At the DFT (LDA) level, SrRuO3 (strontium ruthenium oxide) (#63) (at 20 GPa) shows a theoretical electronic band gap of 0.00 eV. In experiments on SrRuO3 (Pnma) at ambient pressure, the band gap is 0 eV (a metal, no gap).
At the EAM (force field) level, Ti2PdPt intermetallic (#25) shows a lowest zone-centre optic mode frequency (negative when imaginary) of 64.96 1/cm.